## KNa2SbF6 [R3]
DFT (r2SCAN) results
electron band mass: 1.10 m0

## MnPO3F·2H2O [P-1, triclinic]
r²SCAN+U+rVV10 results
electron band mass: 0.49 m0

## ordered InSb0.125As0.875 [F-43m, cubic]
HSE06+SOC results
electron band mass: 0.02 m0

## C10H8ClN3O4 [P-1]
r²SCAN+rVV10 results
electron band mass: 1.90 m0

## Mg2SiO4 (dimagnesium silicate) [P-3m1, trigonal]
DFT (r2SCAN) results
electron band mass: 0.43 m0

## vacancy-ordered double perovskite cesium hexachlorotungstate(IV)
r²SCAN+U+rVV10 results
electron band mass: 14.00 m0

## Ba2ISb [R-3m, rhombohedral]
r²SCAN+rVV10 results
electron band mass: 0.41 m0

## H6K2O6Pd [R-3, rhombohedral]
DFT (r2SCAN) results
electron band mass: 1.20 m0

## Co(OH)2 (cobaltous hydroxide) [C2/m, monoclinic]
r²SCAN+U+rVV10 results
electron band mass: 0.70 m0

## C2H6O2N4 [P21/c]
r²SCAN+rVV10 results
electron band mass: 2.50 m0

## P6Si4Sr3 [P2_1/m, monoclinic]
DFT (r2SCAN) results
electron band mass: 0.45 m0

## Cl6CrCs2Na [P-3m1, trigonal]
r²SCAN+U+rVV10 results
electron band mass: 4.80 m0